Calculated properties

1. triclinic Fe7Al12 (P-1, no. 2), (010) facet, outermost layer Al, subsurface Fe, Al, Al and FeAl and, on the other side, outermost layer Al, subsurface Fe: r2SCAN average surface energy 1.74 J/m², mean surface stress (fxx + fyy)/2 (tension positive) 1.5 N/m
2. Bi2(SeO3)3 (P21/c), Sn on Bi's site, site 4e at 0.33 0.13 0.69, in the growth that favours it most: r²SCAN with HSE06 band edges defect formation energy E^f for a mid-gap Fermi level 1.69 eV
3. trigonal LaScPt2Si2 (P-3m1, no. 164), (0001) facet, outermost layer PtSi, subsurface Sc: r2SCAN vacuum work function 5.08 eV
4. ZnGaAlO4 (Imma), Si on Al's site: HSE06 (+1/0) level relative to the valence band maximum 5.05 eV, (+1/0) level's depth below the conduction band minimum 0.05 eV
5. cubic Li2Pt3B (P4_332, no. 212): r2SCAN density of states at the Fermi energy including spin-orbit interaction 0.35 per eV per atom, cohesive energy with SOC 4.71 eV atom⁻¹
6. orthorhombic Rb2Te3 (Pnma, no. 62), O_{Te}, site 4c at 0.24 0.25 0.78: r²SCAN+rVV10 with HSE06 band edges (remark: further charges may be stable) full width at half maximum of the emission band at 300 K for hole capture at charge -2 0.33 eV
7. triclinic PrMoO4Br (P-1, no. 2), (001) facet, outermost layer Br, subsurface O: r2SCAN (remark: 4f levels left out) isotropic part of the surface stress tensor (positive for tension) 1.2 N/m
8. LaY3O6 (Ia-3), (100) surface, ending in half a plane of O over half a plane of Y, Y, 2 O, half a plane of O and 2 O, from the bulk band edges: r2SCAN electron affinity 1.81 eV
9. Li5La5Si4N12 (P-4b2), (100) surface, ending in Si over LiN, from the bulk band edges: r2SCAN VBM depth below vacuum 4.35 eV
10. monoclinic Rb2PuO2Cl4 (C2/m, no. 12), (100) facet, outermost layer Rb, subsurface O: r²SCAN+rVV10 site-projected magnetic moment of the outermost Pu atoms 1.62 μ_B
11. monoclinic C4H2Cl2N4O2 (C2/c, no. 15), V_{C}, site 8f at 0.11 0.43 0.12, in equilibrium with the phases into which the crystal would decompose: r²SCAN+rVV10 with HSE06 band edges defect formation energy E^f for a mid-gap Fermi level 0.90 eV
12. monoclinic BaMgCoF6 (C2/c, no. 15), (112) facet, outermost layer 4 F, subsurface MgCo: r²SCAN+U site-projected magnetic moment of the outermost Co atoms 2.57 μ_B
13. L21 ScCu2In, (111) facet, outermost layer Cu, subsurface In: r2SCAN vacuum work function 4.12 eV
14. TiW3 (Fm-3m), (111) surface, ending in W over W and W: r2SCAN vacuum work function 4.31 eV
15. ZnBeTe2 (Pmn21), N on Te's site, site 2a at 0 0.39 0.27: HSE06 (0/−1) level relative to the valence band maximum 0.06 eV, (0/−1) level's depth below the conduction band minimum 2.56 eV
16. wurtz-stannite Cu2CdSnS4, Sb_{Sn}: r²SCAN with HSE06 band edges (+1/0) level relative to the valence band maximum 0.68 eV, (+1/0) level's depth below the conduction band minimum 0.45 eV, (0/−1) level relative to the valence band maximum 0.75 eV, (0/−1) level's depth below the conduction band minimum 0.38 eV